DFT results

Task: estimate the hybrid DFT (HSE06) result for Ca on Al's site next to Zr on Al's site in α-Al2O3 [R-3c] (charge +2, spin 1, about C1 symmetry, nucleus: O with 3 Al at 1.86 to 1.93 Å, 1 Ca at 2.14 Å and 1 O at 2.14 Å, 2.14 Å from the atom with the most spin).
Answer: p-orbital spin population in the atom's PAW sphere 0.351 electrons

Q: What does HISS give for the divacancy (Vac_C–Vac_C) in carbon (C) [Fd-3m, #227] (total magnetic moment 0 μB for q = +2 and 1 μB for q = +1) (remark: such values missed their lab check)?
A: The Franck–Condon shift dFC in charge state +2, from the geometry of charge state +1 is 0.13 eV, the mean number of phonons emitted (Huang–Rhys factor) on relaxing in charge state +2 from the charge +1 geometry is 1.7, the ħΩ (charge +2, +2/+1 configuration coordinate) is 76 meV, the Franck–Condon shift dFC in charge state +1, from the geometry of charge state +2 is 0.13 eV, the mean number of phonons emitted (Huang–Rhys factor) on relaxing in charge state +1 from the charge +2 geometry is 1.7 and the ħΩ (charge +1, +2/+1 configuration coordinate) is 79 meV.

Task: estimate the r2SCAN+rVV10 result for the band of the antisymmetric Ga-C stretch of CH2 bonded to C and Ga (one mode per cell) at the reacting site after the step O-H* + GaEt3 → O-GaEt2* + C2H6 on hydroxylated monoclinic HfO2(-111), with 2.3 terminal OH and 2.3 bridging OH per nm² (1.3 nm² cell) (remark: such values missed their lab check in r2SCAN+rVV10; the product may have lower forms).
Answer: harmonic vibrational wavenumber ν̃ 565 cm^-1 and harmonic frequency of the deuterated isotopologue (D replacing H) 510 cm^-1

Q: What does rev-vdW-DF2 give for chd adsorbed on Ru(0001) precovered with 1.9 (Cp) per nm² (1.59 nm² cell, chd: 1,3-cyclohexadiene) (remark: this method missed its lab check on clean surfaces)?
A: The adsorption energy ΔE_ads (exothermic negative) is -2.06 eV.

Q: What does ωB97M-V/SMD//B3LYP-D4 give for transition state 1 of aqueous acid hydrolysis by H3O⁺ cleaving the Si-O bond of Si(OH)F2-OSiH3, modelling SiO2 (no further explicit waters, etchant at 1 mol/L, associative path; at this point: Si-O forms and H transfer)?
A: The Si(central)–O(leaving) Wiberg index is 0.55, the IAO-derived charge of the silicon center is 2.07 e, the IAO-derived partial atomic charge on the O being displaced is -0.81 e and the WBI(Si–O, forming) is 0.17.

Task: estimate the HSE06 ΔSCF on r2SCAN geometries result for the fluorine–aluminum complex (F_N–Al_Ga) in gallium mononitride (GaN) (charge 0, atom: F with 1 Al at 1.75 Å and 1 Ga at 2.00 Å, part of the defect) (remark: such values missed their lab check, which had only other elements).
Answer: ΔEB(F 1s) relative to F_N (q = +2) -1.41 eV

Task: estimate the HSE06 ΔSCF result for a Hf atom (bonded to 6 O at 2.02 to 2.22 Å and 1 H at 2.20 Å; bonded to the added H; 3.4 Å into the amorphous Hf0.5Zr0.5O2 from the interface) at interstitial H (charge -2; spin moment 1 μB; 4.5 Å into the amorphous Hf0.5Zr0.5O2 from the interface) in a stack of amorphous Hf0.5Zr0.5O2 film on amorphous SiO2 (remark: atoms' shifts narrowly missed their lab check; one small model of the interface; the mean of any spin-split line; includes a wider rearrangement of the stack; includes a move of the unpaired electrons, which photoemission may not show; the frozen core made Hf's shifts 21% too large in test molecules).
Answer: Hf 4f core-level shift relative to the same atom in the defect-free structure -0.91 eV

Task: estimate the r2SCAN+rVV10 result for the band of the Si-O stretch of OH bonded to Si (mixed with the motion of the slab's own bonds; one mode per cell) at the reacting site before the step O-HfCl3* + H2Se → O-HfCl2(SeH)* + HCl (earlier: HfCl4 binds at O-H and loses Cl as HCl) on SiO2(101) (α-cristobalite, 4.9 single silanols/nm²) (computational cell 1.6 nm² in area) (remark: not checked against measurements).
Answer: surface-normal component of the infrared intensity per cell 10 km/mol

Q: What does DFT (PBEsol) give for the band of the skeletal bend at C bonded to three C and Ru (the higher in wavenumber of 2 such; 2 modes per cell) at the reacting site after the step Ru(EtCp)2 → C14H17Ru* + H* (Ru(EtCp)2 dissociates at a C-H bond of an ethyl's CH3) on bare Ir(111) (1.0 nm² cell) (remark: not checked against measurements; the product may have lower forms)?
A: The surface-normal component of the infrared intensity per cell is 0.3 km/mol.

Task: estimate the RPBE ΔSCF on r2SCAN+rVV10 geometries result for a C atom (bonded to 3 H and N; one of 8 alike) of intact adsorbed Hf(NMe2)4 on Mo(110)-(2×1)-O (θ = 1/2, 3-fold hollow sites) (surface coverage 0.89 nm⁻²) (remark: not checked against measurements; partly dissociated, with a bond stretched by over 18%; at best metastable, as a reacted form is lower; the hole is probably overscreened in this small cell; a charge-transfer final state, so the main line may lie higher).
Answer: core-level C 1s binding-energy shift (relative to C bonded to 3 H and N in gaseous Hf(NMe2)4, a mean over 8 such atoms, after adding the adsorbate-free surface's work function) 0.22 eV

Q: What does hybrid DFT (HSE06) give for a silicon–oxygen divacancy (Vac_Si–Vac_O) in zircon-type ZrSiO4 (charge -1, spin 1/2, about C1 symmetry, nucleus: Zr with 8 O at 2.07 to 2.28 Å, 2.07 Å from the atom with the most spin) (remark: this charge is never the stable one; the isotropic part is numerically unsure by about 3 MHz; the isotropic part lacks core polarization)?
A: The a_iso(⁹¹Zr) is 3.19 MHz.

Q: What does optB88-vdW//rev-vdW-DF2 give for the reaction Si3H8* → SiH3SiH2SiH2* + H* on Ru/Si-terminated CsCl-type RuSi(110) precovered with 12.3 O per nm² (0.97 nm² cell) (remark: the same calculation in rev-vdW-DF2 missed its lab check on clean surfaces' barriers; the surface itself rearranges; the layer rearranges into a lower form than its reference; an adsorbed state may be short-lived; it may split as it lands; the layer has a lower arrangement that the search missed; counts from the reactant's rearranged layer; the search may have missed a lower arrangement of the layer; may include a further rebuilding of the surface)?
A: The reaction barrier measured from the adsorbed reactant is 0.79 eV.

Q: What does RPBE on r2SCAN+rVV10 geometries give for Cd (single atom) / free-standing pristine 1L 1T-SnS2 (remark: not checked against measurements; a lower state that displaces an atom of the sheet isn't counted)?
A: The penetration barrier through the sheet from the most stable site is 1.85 eV.

Q: What does ωB97X-D3(BJ) (ωB97X-V for some structures) give for a ligand-transfer intermediate in the gas-phase reaction WHCl4 + BH3 → WH2Cl3 + BH2Cl (doublet, with both the old and the new bonds, off the path)?
A: The ΔS with respect to the free reactants at 298 K and 1 bar is -157.2 J/(mol K).

Task: estimate the hybrid DFT (HSE06) result for a Si atom (bonded to 3 Si at 2.35 to 2.63 Å and 1 Ge at 2.40 Å; 2.1 Å from the defect's centre; 2.1 Å into the Si0.5Ge0.5 from the interface) at a Ge vacancy (charge -2; 3.5 Å into the Si0.5Ge0.5 from the interface) in a stack of fully strained Si0.5Ge0.5 on Si(001) (remark: one small model of the interface).
Answer: net charge on Si from ground-state IAO population analysis -0.04 e

Q: What does DFT (r2SCAN) give for interstitial Ag in amorphous La2Si2O7 (q = +1, mean over supercells) (remark: not checked against measurements; a learned potential made the glass)?
A: The migration energy barrier to a distance of 10 Å, referenced to the lowest site is 1.76 eV.